crystal  case  method  remark  result
wurtzite Al0.67Sc0.33N in which Si replaces 2.08% of the cations and C replaces 2.08% of the anions  cell and ions relaxed to zero stress, single Al31Sc16SiCN47 SQS cell  r2SCAN+rVV10  -  mean Born effective charge of N (perpendicular to c) -2.77 e; mean Born effective charge of N (along c) -2.93 e; mean Born effective charge of C (perpendicular to c) -2.83 e; mean Born effective charge of C (along c) -3.34 e
amorphous-phase InGaZnO4  O atom (of a hydroxyl; neighbours In at 2.12 Å (which has 6 O), In at 2.13 Å (6 O); H at 0.963 Å; 0.96 Å from the defect) at interstitial H (charge +1; as a hydroxyl; nearest metals In at 2.6 Å, In at 2.7 Å, Ga at 3.0 Å, Ga at 3.0 Å and Zn at 3.4 Å), spectral broadening 1 eV, measured ZnO peak used as the energy calibration standard  r2SCAN with half a core hole  such values missed their lab check; a learned potential made the glass  onset of the O K-edge absorption (where the cross-section reaches 0.25 Mb) 533.33 eV; centroid of the O K-edge absorption (over 528 to 548 eV) 540.39 eV; peak energy of the O K-edge absorption (1st of 3 peaks) 535.9 eV; peak energy of the O K-edge absorption (2nd of 3 peaks) 540.2 eV; peak energy of the O K-edge absorption (3rd of 3 peaks) 545.5 eV
the gas-phase dissociative electron attachment e⁻ + nPrCHO → CH2CHO + C2H5⁻  parent molecule: butanal  CCSD(T)//ωB97X-D3(BJ)  not checked against measurements  thermochemical threshold energy at 0 K 3.71 eV
monolayer PtS2 on a polar monolayer of CuInP2S6  √3×√3 on 1×1 cells, rotated by 30°, the polar layer strained to fit, the polar layer's dipole towards PtS2, which lies on its side with the Cu  HSE06 on r2SCAN+rVV10 geometries  not checked against measurements  conduction band offset (PtS2's edge minus the polar layer's) -0.743 eV; conduction band edge of PtS2 relative to the vacuum below the polar layer -4.866 eV
O in place of one Si atom in the top plane of the Si/Ti-terminated Ti5Si3(0001) surface  -  RPBE on rescaled rev-vdW-DF2 geometries  the same calculation in rev-vdW-DF2 missed its lab check on pure metals; metastable, as the impurity lies lower away from the site  substitution energy (O taken from gaseous H2O minus H2, Si returned to solid Si) -0.68 eV; segregation energy (from the like site 5.1 Å deep, negative if this site is favored) -2.46 eV
a shorted capacitor of tetragonal (P4mm) BaTiO3 (001) between Cr(001) electrodes  16 cation planes thick, ending in TiO2 below and BaO above, bcc Cr strained to fit the film, single domain, polarized away from the top interface, reached by spontaneous reversal from the opposite polarity, planes counted from the interface that the polarization points away from  r2SCAN+rVV10  not checked against measurements  density of states at the Fermi level in cation plane 7 0.0037 per eV per cation; density of states at the Fermi level in cation plane 8 0.23 per eV per cation; density of states at the Fermi level in cation plane 9 0.0026 per eV per cation; density of states at the Fermi level in cation plane 10 0.18 per eV per cation; density of states at the Fermi level in cation plane 11 0.0022 per eV per cation; density of states at the Fermi level in cation plane 12 0.17 per eV per cation
gaseous W(OH)2⁺  cation of: dihydroxotungsten  ωB97M-V//ωB97X-D3(BJ)  -  ground-state spin multiplicity 4
extra H atom at an interstitial site near the amorphous HfO2/amorphous SiO2 interface  site in a-SiO2 at 2.1 Å from interface no. 1, bound to 1 O in the +1 state and to 1 Hf plus 1 Si in the -1 state  TASK  one site in one model; not converged with the cell's size; its depth differs with its charge; the same calculation in HSE06 missed its lab check  transition level above valence band of amorphous HfO2 (+1/-1) 3.19 eV
Si0.5Ge0.5(100)-(2×1) at 1 ML H coverage (one H on each dimer atom)  band of the Si-H stretch of SiH bonded to three Ge (mixed with the Si-H stretch of SiH bonded to two Ge and Si; one mode per cell) at the reacting site before the step Si-H* + Hf(NMe2)4 → Si-Hf(NMe2)3* + HNMe2, lateral cell size 1.2 nm²  r2SCAN+rVV10  not checked against measurements; this method's intensities are noisy on Si and Ge, and weak ones by twofold or more; one random arrangement of the alloy  infrared intensity (per cell, field normal to the surface) 8.4 km/mol
wurtzite GaN doped with 8.33% Y on the cation sites  film orientation (0001), -2% biaxial strain, single quasi-random Ga44Y4N48 supercell, lowest unconstrained path located for switching 48 formula units  r2SCAN+rVV10  -  volume per cation site (at the transition state) 23.55 Å³; c/a ratio (at the transition state) 1.712; calculated band gap (at the transition state) 2.29 eV
vitreous Al2SiO5  one He atom, at rest in the lowest-energy site of one cell, centered 2.5 Å from the nearest atom of the pristine glass, shortest contact He–O 2.65 Å  r2SCAN+rVV10  a learned potential made the glass; bonds of the glass change; counted from a lower form of the glass  harmonic wavenumber of the guest with the glass held still (highest mode) 290 cm-1; harmonic wavenumber of the guest with the glass held still (2nd highest mode) 210 cm-1; harmonic wavenumber of the guest with the glass held still (3rd highest mode) 130 cm-1
pristine Si(100) with tilted dimers in a p(2×2) arrangement  reaction SiH4 → SiH3* + H*, lateral cell area: 1.18 nm²  r2SCAN+rVV10  this method missed its lab check on barriers; a lower path may exist  activation barrier (from the adsorbed state) 0.25 eV; transition-state energy (relative to the separated reactants) -0.19 eV